Simulation summary

A carbon–silicon divacancy (Va_C–Va_Si) in 4H-SiC (#186) (4H polytype, charge -3, spin 1/2, on the hexagonal site of C and the quasi-cubic site of Si, about Cs symmetry, nucleus: C with 4 Si at 1.87 to 1.91 Å, 1.87 Å from the atom with the most spin) was studied in HSE06, where its ¹³C Fermi contact term a equals 9.69 MHz, its dipolar ¹³C hyperfine coupling constant T (A∥ = a_iso + 2T) equals 3.29 MHz, its integrated spin magnetization in the atom's Voronoi volume equals 0.033 electrons, its local s-channel spin population (PAW-sphere projection) equals 0.002 electrons and its l = 1 component of the spin population in the atom's PAW sphere equals 0.012 electrons.